Computed values

Calculations on a neutral carbon-site vacancy in monoclinic CHf₄N₃ (No. 12) (48-atom cell, from the pure elements) with DFT-PBEsol yield an energy of formation of 1.87 eV.
Calculations on a neutral Ga vacancy (site 1 of 2) in NaAgGa2S4 (I-4) (32-atom cell, from the pure elements) with PBEsol+D3 (remark: doubtful: it includes the strain energy of another functional's geometry) yield an energy of formation of 5.52 eV.
Calculations on a neutral indium antisite on the gold site (5-fold site) in tetragonal Al₄Au₃Ca₂In (No. 115) (30-atom cell, from the pure elements) with DFT-r2SCAN yield an energy of formation of 1.41 eV.
With SevenNet-0 (machine-learned potential), we obtain for a neutral copper-site vacancy (next to 8 Au and 4 Cu) in monoclinic Au₄Cu₃In (No. 12) (32-atom cell, from the pure elements) (remark: doubtful: it relaxed to a cell whose proportions differ from the given one's by over 8%) an energy of formation of 0.22 eV.
With DFT-r2SCAN, we obtain for a neutral zinc-site vacancy (5-fold site) in monoclinic Ca₃Cu₃Zn₈ (No. 12) (28-atom cell, from the pure elements) an energy of formation of 1.04 eV.
Calculations on a neutral In vacancy (next to 1 Hf, 4 In and 7 Ti) in HfTi5In6 (Immm) (36-atom cell, from the pure elements) with BEEF-vdW (remark: doubtful: it includes the strain energy of another functional's geometry) yield an energy of formation of 1.92 eV.
Calculations on a neutral gallium antisite on the arsenic site (site 4 of 6) in orthorhombic As₆GaIn₆P (No. 44) (28-atom cell, from the pure elements) with DFT-r2SCAN yield an energy of formation of 2.06 eV.
Calculations on a neutral sulfur antisite on the selenium site in monoclinic HfS₆Se₂Sn₃ (No. 12) (24-atom cell, from the pure elements) with r2SCAN+SOC (remark: doubtful: it includes the strain energy of another functional's geometry) yield an energy of formation of -0.23 eV.
Calculations on a neutral Pd-on-Zn antisite (13-fold site) in HfPdZn4 (P4/mmm) (24-atom cell, from the pure elements) with WC (remark: doubtful: it includes the strain energy of another functional's geometry) yield an energy of formation of -1.00 eV.
Calculations on the neutral hydrogen interstitial in tetragonal Cu₂Pd (No. 139) (27-atom cell, Pd-rich) with DFT-r2SCAN yield an energy of formation of 0.22 eV.
With DFT-PBEsol, we obtain for a neutral Te interstitial in HgZn5S3Te3 (P3m1) (36-atom cell, from the pure elements) an energy of formation of 1.59 eV.
Calculations on a neutral platinum-site vacancy in hexagonal Al₃LaPt₂ (No. 191) (36-atom cell, from the pure elements) with DFT-PBEsol yield an energy of formation of 2.30 eV.
With DFT-HSE06, we obtain for a neutral platinum-site vacancy (site 1 of 4) in monoclinic LaPt₈Sr₃ (No. 8) (36-atom cell, from the pure elements) (remark: doubtful: it includes the strain energy of another functional's geometry) an energy of formation of 2.32 eV.
Calculations on a neutral carbon-site vacancy in orthorhombic C₂NiYb (No. 38) (32-atom cell, from the pure elements) with PET-OMat-S (machine-learned potential) yield an energy of formation of 1.35 eV.
Calculations on a neutral selenium-site vacancy (2-fold site) in triclinic GaSSe (No. 1) (36-atom cell, from the pure elements) with r2SCAN+D3(BJ) (remark: doubtful: it includes the strain energy of another functional's geometry) yield an energy of formation of 0.91 eV.
Calculations on a neutral germanium-site vacancy in orthorhombic C₃GeSi₄ (No. 38) (32-atom cell, from the pure elements) with vdW-DF-cx (remark: doubtful: it includes the strain energy of another functional's geometry) yield an energy of formation of -0.79 eV.